First-principles data

DFT-LDA run on monoclinic Cu2InO4Sc (C2/m, no. 12), -1.5% biaxial strain parallel to (010) finished: m_e* = 0.50 m_0